Q: What does HSE06 on r2SCAN+rVV10 geometries give for wurtzite AlN with Sc on 12.5% of the cation sites (stress-free, one quasi-random Al42Sc6N48 cell) (remark: this method missed its lab check)?
A: The calculated band gap (counting any defect levels) is 5.41 eV.

Task: estimate the PBEsol result for ZnO (wurtzite), Ge content 4.17% of cation sites, compensating cation vacancies 4.17% of cation sites (stress-free, Zn44Ge2O48 SQS supercell, one configuration) (remark: the same calculation in HSE06 missed its lab check).
Answer: calculated band gap (counting any defect levels) 0.56 eV